Computed values

HISS predicts that an O vacancy near the interface of amorphous Al2O3 on β-Ga2O3(-201) (1.0 Å into the amorphous Al2O3 from interface 2) (remark: one site in one model; a metastable level in HSE06; the same calculation in HSE06 missed its lab check) has an E(+1/0) − EV(β-Ga₂O₃) of 4.77 eV.